Calculated properties

hcp Ni was studied in WC, where its magnetization M equals 0.61 Bohr magnetons per atom. Experimentally, Ni (fcc, Fm-3m) has a saturation moment per atom of 0.606 μB (0 K). monoclinic Na₃ErCl₆ (space group P2₁/c) was studied in HSE06 hybrid DFT, where its magnetization M equals 0.30 Bohr magnetons per atom. Within r2SCAN+rVV10, monoclinic NbCr₂Se₂S₄ (space group Cm) is found to have a magnetization M of 0.57 Bohr magnetons per atom. Within r2SCAN meta-GGA, a (101̄0)-oriented surface of hexagonal TiCu₂ (space group P6₃/mmc) (4.2 Å film) is found to have a magnetization M of 0.42 Bohr magnetons per atom. Within HSE12s, monoclinic HfZrV₂Se₈ (space group C2/m) is found to have a magnetization M of 0.24 Bohr magnetons per atom. A (100)-oriented surface of tetragonal BaFeRhAs₂ (space group I4̄m2) (7.9 Å film) was studied in HSE06 hybrid DFT, where its magnetization M equals 0.48 Bohr magnetons per atom. Within HSE06 hybrid DFT, Ruddlesden-Popper Sr3Fe2O6 (space group I4/mmm) (remark: not the ground state) is found to have a magnetization M of 0.91 Bohr magnetons per atom. Within HSE06 hybrid DFT, tetragonal Sr₂MnReSi₂ (space group P4̄m2) is found to have a magnetization M of 0.54 Bohr magnetons per atom. Within HSE06 hybrid DFT, the (0001) surface of MnNi3 (space group R-3m) (10.1 Å film) is found to have a magnetization M of 1.59 Bohr magnetons per atom. Within r2SCAN meta-GGA, the (100) surface of Co2B (space group I4/mcm) (7.4 Å film) is found to have a magnetization M of 0.89 Bohr magnetons per atom. tetragonal Ir₄Co₅ (space group I4/mmm) was studied in vdW-DF2, where its magnetization M equals 0.27 Bohr magnetons per atom. tetragonal MgFePd₆ (space group P4/mmm) was studied in GGA-PBEsol, where its magnetization M equals 0.51 Bohr magnetons per atom. A (001)-oriented surface of K2NiF4-type K₂CoF₄ (13.0 Å film) was studied in r2SCAN meta-GGA, where its magnetization M equals 0.43 Bohr magnetons per atom. A (100)-oriented surface of tetragonal Sr₂RuCuO₆ (space group I4/m) (5.2 Å film) was studied in GGA-PBEsol, where its magnetization M equals 0.10 Bohr magnetons per atom. Within r2SCAN+D4, trigonal SrCuO₆I (space group P312) is found to have a magnetization M of 0.22 Bohr magnetons per atom. A (101̄0)-oriented surface of hexagonal ScTiNi (space group P6̄2m) (3.6 Å film) was studied in GGA-PBEsol, where its magnetization M equals 0.26 Bohr magnetons per atom. Within r2SCAN meta-GGA, Ca2Mn3NiAs4 (space group P-4m2) is found to have a magnetization M of 1.28 Bohr magnetons per atom. Within DFT-LDA, MnTe2 (space group P-3m1) is found to have a magnetization M of 0.75 Bohr magnetons per atom. Within HISS, a (110)-oriented surface of tetragonal NiAsO₄ (space group I4₁md) (13.2 Å film) is found to have a magnetization M of 0.17 Bohr magnetons per atom. A (100) film of Rb₃NiO₂ (about 9 Å thick) was studied in HSE06 hybrid DFT, where its magnetization M equals 0.17 Bohr magnetons per atom. A (112̄0)-oriented surface of trigonal PtNi₂Cu₃ (space group P3m1) (7.8 Å film) was studied in optPBE-vdW, where its magnetization M equals 0.15 Bohr magnetons per atom. Within DFT-LDA, L12 VNi₃ (space group Pm3̄m) is found to have a magnetization M of 0.27 Bohr magnetons per atom. Within r2SCAN meta-GGA, orthorhombic Pt₅PdNi₆ (space group Immm) is found to have a magnetization M of 0.64 Bohr magnetons per atom. A (100)-oriented surface of orthorhombic Fe₅Ga (space group Cmmm) (5.9 Å film) was studied in HSE06 hybrid DFT, where its magnetization M equals 2.41 Bohr magnetons per atom.